Computed values

Compound  Method  Hirshfeld charge on the less positive Si at the reaction site in the product [e]  Hirshfeld charge on the more positive Si at the reaction site in the product [e]
gas-phase insertion SiH(N(CH3)2)3 + SiF2 → CH3N(CH3)Si(N(CH3)2)(SiHF2)N(CH3)CH3  ωB97X-D3(BJ)  0.36  0.37